First-principles data

The etch step (*Si)2(*SiH)SiH + H2O2(g) → (*Si)2SiH(OH) + *SiH(OH) (H2O2 breaking the Si-Si dimer bond; biaxially strained by -2%) on H-terminated Si(100)-(2×1) (one H per dimer atom) (1.14 nm² cell) was studied in r²SCAN+rVV10, where its zero-point energy term in the adsorption energy of the pre-reaction complex equals 0.03 eV and its zero-point energy correction to the reaction energy relative to the separated reactants equals 0.08 eV.